DFT-r2SCAN run on hexagonal Ta2N [No. 162], +1.5% biaxial strain in the (0001) plane, other dimensions held finished: electronic density of states near the Fermi level (within about 0.2 eV) = 0.335 states/eV per atom, total energy per atom referenced to zero strain = 12.17 meV atom⁻¹, average in-plane stress (tensile positive) = 9.577 GPa